Simulation summary

Calculations on P on O's site in monoclinic HfO2 in P21/c (on the O site with 3 Hf neighbours at a mean 2.08 Å, net spin 1 μB at charge +2 and 0 μB at charge +1, in a metastable form at charge +1) with HSE06 hybrid DFT (remark: it has rearranged away from the named sites; one charge is never the lowest (negative U); such barriers missed their lab check, and real ones can be far lower) yield a height of the crossing point above the initial-state minimum in the configuration coordinate diagram, electron capture at q = +2 of 1.22 eV and a Marcus barrier for electron capture in charge state +2 of 1.13 eV. Calculations on the point defect V_O in α-quartz SiO2 (M_tot = 0 μ_B at q = +2, M_tot = 1 μ_B at q = +1) with HSE06 hybrid DFT (remark: one charge is never the lowest (negative U); the carrier changes its orbital on the way; one vibration describes it poorly; such barriers missed their lab check, and real ones can be far lower) yield a classical hole capture barrier at charge +1 from the configuration coordinate diagram of 0.18 eV and a Marcus-theory energy barrier to hole capture, initial charge +1 of 0.05 eV. Calculations on the point defect Cr_Zr in monoclinic ZrO2 (M_tot = 2 μ_B at q = 0, M_tot = 3 μ_B at q = -1) with HISS (remark: such barriers missed their lab check, and real ones can be far lower) yield a height of the crossing point above the initial-state minimum in the configuration coordinate diagram, electron capture at q = 0 of 1.55 eV and a Marcus barrier for electron capture in charge state 0 of 1.90 eV. Calculations on the point defect N_i in β-Si3N4 (M_tot = 1 μ_B at q = 0, M_tot = 0 μ_B at q = -1, metastable state at q = 0) with DD-r2SCAN (remark: from an extrapolated curve; such barriers missed their lab check, and real ones can be far lower) yield a classical hole capture barrier at charge -1 from the configuration coordinate diagram of 0.17 eV. Calculations on S on O's site in InGaZnO4 in P2/m (with its cations ordered, on the O site with 2 Ga + 2 Zn neighbours at a mean 2.03 Å, net spin 1 μB at charge +1 and 0 μB at charge 0, in a metastable form at charge 0) with r2SCAN meta-GGA (remark: one charge is never the lowest (negative U); such barriers missed their lab check, and real ones can be far lower) yield a height of the crossing point above the initial-state minimum in the configuration coordinate diagram, electron capture at q = +1 of 0.40 eV. Calculations on the point defect V_In in zinc-blende InP in F-43m, #216 (M_tot = 1 μ_B at q = 0, M_tot = 2 μ_B at q = -1, metastable state at q = 0) with HSE06 hybrid DFT (remark: the same atoms are lower as another defect; may be a broken-symmetry spin state; the spin is unsure; from an extrapolated curve; such barriers missed their lab check, and real ones can be far lower) yield a classical hole capture barrier at charge -1 from the configuration coordinate diagram of 0.01 eV and a Marcus-theory energy barrier to hole capture, initial charge -1 of 0.00 eV. With HISS, we obtain for interstitial Cl in diamond cubic Si in Fd-3m (net spin 0 μB at charge +1 and 1 μB at charge 0) (remark: depends on the cell's size; from an extrapolated curve; such barriers missed their lab check, and real ones can be far lower) a height of the crossing point above the initial-state minimum in the configuration coordinate diagram, electron capture at q = +1 of 0.02 eV. With r2SCAN meta-GGA, we obtain for the point defect N_O in zincite (ZnO) (M_tot = 1 μ_B at q = 0, M_tot = 0 μ_B at q = -1) (remark: this level is far from its measurements; from an extrapolated curve; such barriers missed their lab check, and real ones can be far lower) a classical hole capture barrier at charge -1 from the configuration coordinate diagram of 0.04 eV. Calculations on the point defect Co_i in α-Al2O3 (M_tot = 0 μ_B at q = +3, M_tot = 1 μ_B at q = +2, metastable state at q = +2) with HSE06 hybrid DFT (remark: such barriers missed their lab check, and real ones can be far lower) yield a classical hole capture barrier at charge +2 from the configuration coordinate diagram of 0.09 eV and a Marcus-theory energy barrier to hole capture, initial charge +2 of 0.07 eV. Calculations on the point defect Si_C in 4H-SiC (C_k site, net magnetic moment 1 μB when the charge is +1 and 0 μB when it is 0) with HISS (remark: from an extrapolated curve; such barriers missed their lab check, and real ones can be far lower) yield a classical hole capture barrier at charge 0 from the configuration coordinate diagram of 0.00 eV. With HISS, we obtain for the (V_O + V_O) complex in monoclinic Ga2O3 (first O site 3-coordinate by Ga, mean 1.91 Å, second O site 4-coordinate by Ga, mean 2.01 Å, spin-only moments 1 μB (charge +3) and 0 μB (charge +2), charge +2 in a higher-lying local minimum) (remark: one charge is never the lowest (negative U); the pair isn't bound at some charges; such barriers missed their lab check, and real ones can be far lower) a height of the crossing point above the initial-state minimum in the configuration coordinate diagram, electron capture at q = +3 of 0.75 eV and a Marcus barrier for electron capture in charge state +3 of 0.33 eV. Calculations on the (V_Ga + V_N) complex in alpha-GaN (M_tot = 1 μ_B at q = -1, M_tot = 0 μ_B at q = -2) with r2SCAN meta-GGA (remark: from an extrapolated curve; such barriers missed their lab check, and real ones can be far lower) yield a classical hole capture barrier at charge -2 from the configuration coordinate diagram of 1.17 eV.